Simulation summary

* RuNi6Cu in P4/mmm, Cu_Ru^0, 32-atom host supercell: vdW-DF2 (remark: doubtful) M_tot per cell 6.536 μB
* Sc2Mn3Al in R-3m: HSE06 electronic density of states near the Fermi level (within about 0.4 eV) 0.535 states/eV per atom
* Zn10STe9 in P1, V_Te^0 (site 5 of 9), 40-atom supercell, elemental reference states: HSE06 formation enthalpy 3.20 eV
* NaRhS2 in R-3m, V_S^0, 28-atom host supercell: evGW0@PBEsol theoretical maximum gap around the Fermi energy 1.499 eV, theoretical gap between the highest occupied and lowest unoccupied levels 1.499 eV